DFT results

r2SCAN's bands with HSE06's correction to the gap (without spin-orbit coupling) gives tetragonal Li3CuS2 in P-4m2, no. 115 (temperature: 300, doping: 19) a computed Eg of the input bands (negative values indicate overlap) of 3.37 eV.